First-principles data

SevenNet-l3i5 (machine-learned potential) run on HfZrTaNbGe2 in No. 15 finished: average volume per atom = 18.5 Å3/atom
WC run on Ti2Bi in No. 139 finished: density of states within about 0.2 eV of the Fermi energy = 1.226 states/eV per atom
DFT-PBEsol run on rhombohedral LaAlO3 in R-3c, -3% biaxial strain in the (0001) plane finished: energy relative to the unstrained structure = 28.25 meV per atom, average in-plane stress (σ_xx + σ_yy)/2 (tensile > 0) = -14.65 GPa
DFT-PBEsol run on Rb4Br2IClF4 in Amm2 finished: lowest optical phonon frequency at Γ (imaginary shown as negative) = 40.82 1/cm, orientationally averaged electronic relative permittivity ε_r,∞ = 2.837, direction-averaged n(0) = 1.685
DFT-PBEsol run on BaSrTiTe4 in No. 11 (remark: doubtful) finished: harmonic average of the effective mass of holes over crystal directions = 0.562 mₑ
DFT-PBEsol run on Ni4Mg3In5 in No. 215 finished: formation energy = -0.11 eV atom⁻¹
DFT-r2SCAN run on La2PdCuGe2 in No. 187, +0.8% strain applied along the [1-100] axis finished: lowest optical phonon frequency at Γ (imaginary shown as negative) = 41.10 1/cm
DFT-r2SCAN run on Zr2N in No. 141 finished: average volume per atom = 16.4 Å3/atom
DFT-PBEsol run on Y3Ru2Cu in No. 123 finished: ρ × λ parallel to the c axis = 11.62 10⁻¹⁶ Ω m², VRH Poisson's ratio = 0.310, longitudinal acoustic velocity (polycrystalline average) = 4.595 km s⁻¹, transverse elastic wave velocity in the polycrystal = 2.413 km s⁻¹, Debye temperature (elastic) = 299.1 K
DFT (LDA) run on KInCl2 in No. 166 (remark: doubtful: it relaxed to a cell whose proportions differ from the given one's by over 8%) finished: formation energy = -1.26 eV atom⁻¹
MACE-MPA-0 (machine-learned potential) run on Be2CdZnO4 in P3m1 finished: elastic constant C44 = 31.29 GPa, VRH Poisson's ratio = 0.356, longitudinal acoustic velocity (polycrystalline average) = 6.160 km s⁻¹, transverse elastic wave velocity in the polycrystal = 2.911 km s⁻¹, Debye temperature (elastic) = 445.2 K
DFT-PBEsol run on LaYCu2Al6 in No. 38 (remark: without LO-TO splitting) finished: maximum zone-center phonon frequency (no LO-TO splitting) = 368 1/cm
DFT-r2SCAN run on Nb4Ti3Mo2 in P-3m1 finished: lowest optical phonon frequency at Γ (imaginary shown as negative) = 70.83 1/cm
r2SCAN+SOC run on ScInZr2N4 in No. 65 finished: average volume per atom = 12.1 Å3/atom
PET-OMAD-S (machine-learned potential) run on LaIr2B2N in No. 139 finished: bulk elastic modulus = 204 GPa
rVV10 run on CuZnAs in No. 63 (remark: without LO-TO splitting) finished: maximum zone-center phonon frequency (no LO-TO splitting) = 234 1/cm